First-principles data

With PBEsol, we obtain for Ru on the Ti site in gamma titanium monoaluminide (1 out of 16) an energy of substitution of 0.11 eV. With TASK, we obtain for a neutral Pd monovacancy (site 1 of 5) in Cr1 Pd14 V1 in #123 (32-atom host supercell) an electronic DOS in a window of about ±0.4 eV centered on the Fermi energy of 1.116 states/eV per atom, a spin polarization ratio near the Fermi energy of 38.45 %, a net spin magnetisation per cell of 7.151 μB and a maximum site-projected spin moment of 3.690 μB.